Ba4BiI5 in Immm, orthorhombic
functional: DFT-r2SCAN
remark: doubtful
mh* (harmonic average over directions): 0.672 m0

InGa3Se3S in Pm, monoclinic
functional: r2SCAN+D3(BJ)
mh* (harmonic average over directions): 0.322 m0

RbKSe5 in Cm, monoclinic
functional: HLE16
mh* (harmonic average over directions): 0.886 m0

Pb3CdSeTe3 in Cm
functional: DFT-r2SCAN
mh* (harmonic average over directions): 0.271 m0

Ba4ZrTa2RuO12 in R-3m
functional: BEEF-vdW
remark: doubtful
mh* (harmonic average over directions): 8.325 m0

Ga2SeS in Imm2, orthorhombic
functional: vdW-DF2
mh* (harmonic average over directions): 0.339 m0

HfNAt in Pmmn, orthorhombic, two-dimensional crystal, 2 layers
functional: SCAN+rVV10
mh* (harmonic average over directions): 0.214 m0

HgPo in P3_121, trigonal
functional: DFT-r2SCAN
mh* (harmonic average over directions): 0.565 m0
Hill shear modulus: 8.90 GPa
isotropic Young's modulus in the Voigt–Reuss–Hill (VRH) scheme: 22.62 GPa
elastic constant C11: 26.65 GPa
elastic constant C12: 6.14 GPa

SbAsN2O2 in P1, triclinic
functional: DFT-PBEsol
mh* (harmonic average over directions): 2.070 m0
Hill shear modulus: 14.59 GPa
isotropic Young's modulus in the Voigt–Reuss–Hill (VRH) scheme: 37.25 GPa
mixing enthalpy with respect to Cc SbNO and Cc AsNO: -9.392 meV/atom
νH: 0.276
polycrystalline P-wave velocity: 3.403 km/s

InSbTe3 in Pnma, orthorhombic, two-dimensional crystal, 3 layers
functional: r2SCAN+rVV10+SOC
mh* (harmonic average over directions): 0.359 m0

GaAl2As3 in Pmn2_1, orthorhombic
functional: r2SCAN+SOC
mh* (harmonic average over directions): 0.212 m0

SiSbSe3 in R-3
functional: r2SCAN+D3(BJ)
mh* (harmonic average over directions): 0.579 m0
Hill shear modulus: 14.86 GPa
isotropic Young's modulus in the Voigt–Reuss–Hill (VRH) scheme: 38.03 GPa
elastic constant C11: 81.70 GPa
elastic constant C12: 31.37 GPa
elastic constant C13: 11.37 GPa

Ca5MnP4 in Cm, monoclinic
functional: r2SCAN+rVV10
remark: not the ground state; doubtful
mh* (harmonic average over directions): 0.496 m0

ScInS3 in Cmc2_1, orthorhombic, two-dimensional crystal, 2 layers
functional: TM
mh* (harmonic average over directions): 1.254 m0

BSeS in P-1, triclinic
functional: DFT (LDA)
mh* (harmonic average over directions): 0.598 m0

Ga2Al2NP3 in Cm, monoclinic
functional: r2SCAN+SOC
mh* (harmonic average over directions): 0.288 m0

Pb3SSe2 in C2/c, monoclinic
functional: DFT-r2SCAN
remark: doubtful
mh* (harmonic average over directions): 0.141 m0

WSSe in Pmma, orthorhombic, two-dimensional crystal, 1 layer
functional: DFT-r2SCAN
mh* (harmonic average over directions): 0.420 m0

SiGe3S4 in C2, monoclinic
functional: EV93
mh* (harmonic average over directions): 0.370 m0

ScSiTe3 in P-31m, trigonal
functional: r2SCAN+D3(BJ)
mh* (harmonic average over directions): 0.302 m0

Sn2SiN4 in Imma, orthorhombic
functional: DFT-r2SCAN
mh* (harmonic average over directions): 0.941 m0
mixing enthalpy with respect to Fd-3m Si3N4 and Fd-3m Sn3N4: 138.7 meV/atom

ZnCd2In3P3Se3 in Cm, monoclinic
functional: WC
mh* (harmonic average over directions): 0.140 m0
mixing enthalpy with respect to R3m CdInPSe and R3m ZnInPSe: -1.545 meV/atom

KAg3ZrSe4 in P-43m
functional: DFT-PBEsol
mh* (harmonic average over directions): 0.642 m0
Hill shear modulus: 3.26 GPa
isotropic Young's modulus in the Voigt–Reuss–Hill (VRH) scheme: 9.49 GPa
elastic constant C11: 53.88 GPa
elastic constant C12: 25.60 GPa
elastic constant C44: 0.39 GPa

Mg2Pb3S3Se2 in R3m, rhombohedral
functional: rVV10
mh* (harmonic average over directions): 0.245 m0

Ga2Te4Se in C2/m
functional: rVV10
remark: doubtful: the gap is so narrow that the bands may be inverted
mh* (harmonic average over directions): 0.270 m0

Rb2CdF4 in I4/mmm, tetragonal
functional: PBEsol+D3
mh* (harmonic average over directions): 1.001 m0
Hill shear modulus: 20.25 GPa
isotropic Young's modulus in the Voigt–Reuss–Hill (VRH) scheme: 53.10 GPa
elastic constant C11: 89.82 GPa
elastic constant C12: 21.94 GPa

PbFAt in P4/nmm, tetragonal
functional: r2SCAN+rVV10
mh* (harmonic average over directions): 0.700 m0

ScCuSnS3 in Cmc2_1, orthorhombic
functional: DFT-PBEsol
mh* (harmonic average over directions): 0.719 m0
Hill shear modulus: 34.62 GPa
isotropic Young's modulus in the Voigt–Reuss–Hill (VRH) scheme: 80.13 GPa
νH: 0.157
polycrystalline P-wave velocity: 4.270 km/s

Hf4PdPtNi2Si4 in Pm
functional: DFT (LDA)
mh* (harmonic average over directions): 0.740 m0
mixing enthalpy with respect to R3m Hf2PtNiSi2 and R3m Hf2PdNiSi2: 0.248 meV/atom

CsAu2P in Cmcm
functional: DFT-PBEsol
mh* (harmonic average over directions): 0.567 m0

Li2Ba2ThS5 in C2/m, monoclinic
functional: OFR2
mh* (harmonic average over directions): 0.775 m0

Hg8S6TeSe in Cm, monoclinic
functional: HISS
mh* (harmonic average over directions): 0.153 m0
mixing enthalpy with respect to Pm Hg4S3Te and Pm Hg4S3Se: 0.604 meV/atom